First-principles data

Crystal  Theory  Remark  ΔH(298 K) of reaction [eV]
reaction 4 Zn(C2H5)2(g) + MoCl4(g) → Mo(s) + 4 Zn(C2H5)Cl(g) + 4 C2H4(g) + 2 H2(g)  ωB97M(2) with measured sublimation enthalpies  the same calculation in ωB97M-V missed its lab check  -1.25